{"compound": "ordered Cs₀.₅Na₀.₅Cd₄Bi₃", "space_group": "Pmmm", "system": "-0.75% biaxial strain in the (001) plane", "method": "DFT-PBE", "remark": "doubtful", "total energy per atom referenced to zero strain [meV per atom]": 0.315}
{"compound": "ordered Rb₀.₅Li₀.₅F", "space_group": "C2/c", "system": "+2.4% uniaxial strain along [100], other dimensions held", "method": "HSE06@PBE", "calculated minimum vertical band gap [eV]": 8.514}
{"compound": "Ag₃Cu₃Sn₂", "space_group": "Pmm2", "method": "MACE-MPA-0 (machine-learned potential)", "heat of formation [eV atom⁻¹]": 0.06}
{"compound": "ordered LiTa₀.₅Nb₀.₅O₃", "space_group": "R3̄", "system": "+2.4% biaxial strain in the (0001) plane", "method": "PET-OMAD-S (machine-learned potential)", "total energy per atom referenced to zero strain [meV per atom]": 7.986, "direction-averaged in-plane stress σip (positive for tension) [GPa]": 5.067}
{"compound": "In₂PI", "space_group": "R3m", "system": "at 2 GPa", "method": "PBE+D3(BJ)", "effective mass of electrons [m₀]": 0.35}
{"compound": "NiBi₂S₂Te₂", "system": "free-standing 2D crystal", "method": "DFT-PBE", "mean distance to the closest neighbouring atom [Å]": 2.774, "out-of-plane distance between the outermost atoms [Å]": 9.952, "cell parameter a [Å]": 4.072, "mean bond length between the Ni site and its 6 nearest neighbours [Å]": 2.661}
{"compound": "AuSn₃", "space_group": "Fm3̄m", "method": "DFT-PBEsol", "remark": "doubtful", "Fermi velocity averaged over the Fermi surface [10⁵ m/s]": 9.984}
{"compound": "ordered Sn₀.₃Ge₀.₃Si₀.₄", "space_group": "Imm2", "system": "+0.75% uniaxial strain along [010]", "method": "DFT-PBE", "cell parameter a [Å]": 4.133, "length of lattice vector b [Å]": 4.209, "unit cell dimension c [Å]": 29.66, "crystallographic density Dx [g/cm3]": 4.418, "mean distance to the closest neighbouring atom [Å]": 2.511, "shortest Sn–neighbor distance in the first coordination shell [Å]": 2.598}
{"compound": "BaPbZr₂O₆", "space_group": "I4mm", "method": "LDA+U", "effective mass of electrons [m₀]": 0.56}
{"compound": "AuCu3-type ThSn₃", "method": "PET-MAD-S 1.6 (machine-learned potential)", "remark": "without LO-TO splitting", "maximum zone-center phonon frequency (no LO-TO splitting) [cm-1]": 137}
{"compound": "24R-SiC", "space_group": "R3m", "method": "GFN1-xTB (tight binding)", "effective mass of electrons [m₀]": 0.58, "observed": "SiC (phase not stated): electron mass = 0.6 m_e (mean value)"}
{"compound": "Si2N2O", "space_group": "Cmc21", "method": "HSEsol", "calculated minimum vertical band gap [eV]": 6.467}
{"compound": "TaSi", "space_group": "Cmmm", "method": "DFT-PBE", "bulk modulus K [GPa]": 182}
{"compound": "NiAg₂Al₃", "space_group": "P4/mmm", "system": "+1.5% biaxial strain in the (001) plane, other dimensions held", "method": "PET-OMat-S (machine-learned potential)", "total energy per atom referenced to zero strain [meV per atom]": 4.926, "direction-averaged in-plane stress σip (positive for tension) [GPa]": 3.354}
{"compound": "cesium lead bromide", "space_group": "Amm2", "method": "PBE+D3(BJ)", "remark": "doubtful: it includes the strain energy of another functional's geometry", "heat of formation [eV atom⁻¹]": -1.52}
{"compound": "TaPI", "space_group": "P6̄m2", "system": "+3% shear strain between [11-20] and [1-100]", "method": "PBE+D3(BJ)", "calculated energy gap [eV]": 0.00}